Calculations on the point defect W_Al in alpha-alumina (uncharged, 3 unpaired e⁻) with r²SCAN yield a W displacement from the ideal lattice site of 0.00 Å.